## Ca2Mg2CuP3 (space group P63/mmc)
r2SCAN shifted to the HSE06 gap results
refractive index at 589 nm (across c): 3.32
refractive index at 589 nm (along c): 3.09

## rhombohedral KLuPo$_{2}$ (space group R-3m, no. 166)
r2SCAN shifted to the HSE06 gap with spin–orbit coupling results
refractive index at 589 nm (across c): 4.21
refractive index at 589 nm (along c): 3.31

## PbLuAuS3 (space group Cmcm)
r2SCAN shifted to the HSE06 gap with spin–orbit coupling results
refractive index at 589 nm (along a): 3.45
refractive index at 589 nm (along b): 3.97
refractive index at 589 nm (along c): 3.58

## C7H11ClN2O2S (space group P-1)
r2SCAN+rVV10 shifted to the HSE06 gap results
refractive index at 589 nm (at 39° from b): 1.56
refractive index at 589 nm (at 23° from c): 1.88
refractive index at 589 nm (at 41° from a): 1.92